First-principles data

NiZrSnO6 (space group P21212) was studied in r2SCAN+U+rVV10, where its theoretical density equals 6.10 g/cm^3 and its E_compound − E_competing phases equals 117 meV/atom. Within DFT-r2SCAN, Be3WN4 (space group I-42m, tetragonal) is found to have a theoretical density of 6.21 g/cm^3, an E_compound − E_competing phases of 16 meV/atom and a cohesive energy (E_coh) of 5.77 eV atom⁻¹. CdCr2Te4 (space group Fd-3m, cubic) was studied in r2SCAN+rVV10, where its theoretical density equals 6.18 g/cm^3, its E_compound − E_competing phases equals 0 meV/atom and its cohesive energy (E_coh) equals 3.16 eV atom⁻¹. Within DFT-r2SCAN, CuMgMo2N3 (space group P3m1, trigonal) is found to have a theoretical density of 7.43 g/cm^3, an E_compound − E_competing phases of 55 meV/atom, a cohesive energy (E_coh) of 5.17 eV atom⁻¹ and a density of states at the Fermi level of 0.15 per eV per atom. Experiment gives AgInS2 (chalcopyrite, I-42d) a density of 5 g/cm³ (low-temperature form). AIS (AgInS2) (space group R-3m, rhombohedral) was studied in DFT-r2SCAN, where its theoretical density equals 5.97 g/cm^3, its E_compound − E_competing phases equals 44 meV/atom and its cohesive energy (E_coh) equals 3.33 eV atom⁻¹. La2Ni2Se5 (space group Cmc2_1, orthorhombic) was studied in r2SCAN+rVV10, where its theoretical density equals 6.55 g/cm^3 and its cohesive energy (E_coh) equals 4.94 eV atom⁻¹. Within DFT-r2SCAN, Ni2Mn3O8 (space group C2/m) is found to have a theoretical density of 5.35 g/cm^3, an E_compound − E_competing phases of 51 meV/atom and a cohesive energy (E_coh) of 4.96 eV atom⁻¹. In the lab, As2Se3 (amorphous, glass) shows a density of 4.64 g/cm³. In the lab, As2Se3 (phase not stated) shows a cohesive energy of 2.93 eV per atom (heats of formation). arsenic selenide (As2Se3) (space group R-3m, rhombohedral) was studied in r2SCAN+rVV10, where its theoretical density equals 5.56 g/cm^3, its E_compound − E_competing phases equals 36 meV/atom and its cohesive energy (E_coh) equals 2.95 eV atom⁻¹. ScGa2N3 (space group R3m, rhombohedral) (nonmagnetic calculation) was studied in DFT-r2SCAN, where its theoretical density equals 5.42 g/cm^3, its cohesive energy (E_coh) equals 5.09 eV atom⁻¹ and its density of states at the Fermi level equals 0.062 per eV per atom. Within r2SCAN+U, ZrV2O5 (space group Cmc2_1, orthorhombic) is found to have a theoretical density of 4.55 g/cm^3 and an E_compound − E_competing phases of 64 meV/atom. ScNb3Fe8 (space group P3m1, trigonal) was studied in DFT-r2SCAN, where its theoretical density equals 7.66 g/cm^3, its E_compound − E_competing phases equals 9 meV/atom, its cohesive energy (E_coh) equals 5.11 eV atom⁻¹ and its density of states at the Fermi level equals 0.78 per eV per atom. LiFe2NbO6 (space group Pbcn) was studied in DFT-r2SCAN, where its theoretical density equals 4.59 g/cm^3, its E_compound − E_competing phases equals 72 meV/atom and its cohesive energy (E_coh) equals 5.61 eV atom⁻¹.